Simulation summary

Q: What does GGA-PBEsol give for neutral antisite germanium on the silicon sublattice (site 2 of 6) in CGe7Si8 (Cm, No. 8) (supercell of 32 atoms)?
A: The density of states within about 0.4 eV of the Fermi level is 0.093 states/eV per atom.

Task: estimate the HSE result for a (0 1 0) slab of K2Li2S4Th (C2/m, No. 12) (6.2-Å-thick slab).
Answer: theoretical smallest direct gap 2.296 eV

Q: What does PBEsol+DMFT give for TiNbSi2As2 (P4mm)?
A: The largest lasting moment of a d shell in the paramagnet is 0.085 μB and the largest instantaneous moment of a d shell is 1.711 μB.

Task: estimate the HSE06+D3 result for a sheet of Hf2ZrS4Se2 (Cm) (1 layer).
Answer: mean distance to the nearest neighbour 2.563 Å, height between the outermost atoms 3.047 Å, lattice constant a 3.674 Å and lattice constant b 19.09 Å

Task: estimate the B1WC result for a neutral phosphorus-site vacancy in isokite (CaFMgO4P) (supercell of 48 atoms).
Answer: theoretical widest gap near the Fermi level 2.809 eV, theoretical gap between filled and empty levels 2.098 eV, net spin moment of the cell 1 μB and largest spin moment on one atom 0.518 μB

Q: What does r²SCAN give for a slab cut parallel to the (11-20) plane of BiHfSbZr (film thickness ~10 Å)?
A: The work function is 3.97 eV.

Task: estimate the HSE result for Si substituting for As (site 2 of 3) in In5AlN3As3 (Cm) (1 in 9).
Answer: substitution energy 1.76 eV

Q: What does PET-MAD-S 1.6 (machine-learned potential) give for C2In12NP3 (P1, No. 1)?
A: The bulk modulus is 57 GPa.